Task: estimate the r2SCAN+D3(BJ) result for Re2 S5 Te3 W2 (P3m1) (under biaxial strain of +1% in the (0001) plane).
Answer: DOS within ~0.4 eV of E_F 0.370 states/eV per atom, energy relative to the unstrained structure 2.598 meV per atom and average in-plane stress (σ_xx + σ_yy)/2 (tensile > 0) 2.017 GPa

Q: What does GGA-PBEsol give for Ge1 In1 Nb1 Ta1 (P3̄m1)?
A: The wavenumber of the lowest-lying optical phonon at the Brillouin zone centre (negative if imaginary) is 53.44 1/cm.

Q: What does WC give for Ir4 Mn1 (C2/m) (external pressure of 8 GPa)?
A: The DOS within ~0.4 eV of E_F is 0.916 states/eV per atom and the maximum atom-resolved spin moment is 2.007 μ_B.

Q: What does HSE give for Ag2 Al2 S2 Se1 Te1 (P1) (P1 ordering, 58% unlike pairs)?
A: The crystallographic density D_x is 4.581 g/cm^3, the average nearest-neighbor distance is 2.393 Å, the lattice parameter along the a axis is 7.109 Å, the lattice constant b is 7.246 Å and the unit-cell parameter c is 8.101 Å.

Q: What does HSE give for Cd3 Mn1 Te4 (R3m)?
A: The calculated E_g is 1.51 eV.

Q: What does SevenNet-l3i5 (machine-learned potential) give for C1 Nb2 V1 (P6₃/mmc)?
A: The arithmetic mean of the Voigt and Reuss shear moduli is 48.17 GPa, the Hill Young's modulus E_H is 132.2 GPa, the stiffness matrix element C11 is 240.5 GPa, the stiffness matrix element C12 is 127.7 GPa, the stiffness matrix element C13 is 140.1 GPa and the stiffness matrix element C33 is 265.4 GPa.

Q: What does GGA-PBEsol give for tetragonal SrSnO₃ (I4/mcm) (under biaxial strain of +3% in the (001) plane)?
A: The effective mass of electrons is 0.28 m_0.

Task: estimate the SCAN result for Ge1 O4 Ti1 (P2₁/c).
Answer: calculated smallest direct gap 1.896 eV